DFT results

Formula & Symmetry & Theory & Result \\
\hline
CoTi4(PO4)6 & R-3 & r2SCAN+U & magnetization 0.080 T \\
La3Pd3Al & Cmcm & r²SCAN & ⟨V_Bader⟩(La) 23.9 Å^3; ⟨V_Bader⟩(Pd) 26.6 Å^3; ⟨V_Bader⟩(Al) 17.0 Å^3 \\